Task: estimate the ωB97X-D3(BJ) result for gaseous Rh(iPr-amd)(CO)⁺ (doublet, cation of: carbonyl(N,N'-diisopropylacetamidinato)rhodium).
Answer: shortest central atom–ligand distance d(Rh–N) 1.884 Å, max. central atom-ligand distance d(Rh-N) 2.040 Å, central atom–ligand distance d(Rh–C) 1.929 Å, min ∠C-Rh-N 102 °, ∠(C–Rh–N)_max 168 ° and bond angle ∠(N–Rh–N) 66 °

Task: estimate the ωB97X-D3(BJ) result for gaseous Rh(iPr-amd)(CO)⁻ (doublet, anion of: carbonyl(N,N'-diisopropylacetamidinato)rhodium).
Answer: shortest central atom–ligand distance d(Rh–N) 2.202 Å, max. central atom-ligand distance d(Rh-N) 2.244 Å, central atom–ligand distance d(Rh–C) 1.795 Å, min ∠C-Rh-N 116 °, ∠(C–Rh–N)_max 174 ° and bond angle ∠(N–Rh–N) 60 °

Task: estimate the ωB97X-D3(BJ) result for gaseous Rh(iPr-amd)(CO)2⁺ (doublet, cation of: dicarbonyl(N,N'-diisopropylacetamidinato)rhodium).
Answer: shortest central atom–ligand distance d(Rh–N) 2.038 Å, max. central atom-ligand distance d(Rh-N) 2.050 Å, central atom–ligand distance d(Rh–C) 1.904 Å, bond angle ∠(C–Rh–C) 89 °, min ∠C-Rh-N 104 ° and ∠(C–Rh–N)_max 167 °

Q: What does ωB97X-D3(BJ) give for gaseous Rh(Me-amd)2⁺ (singlet, cation of: bis(N,N'-dimethylacetamidinato)rhodium) (remark: a ground state's spin is unsure)?
A: The shortest central atom–ligand distance d(Rh–N) is 1.943 Å, the max. central atom-ligand distance d(Rh-N) is 2.031 Å, the smallest nitrogen–rhodium–nitrogen angle is 65 ° and the largest ∠N–Rh–N is 179 °.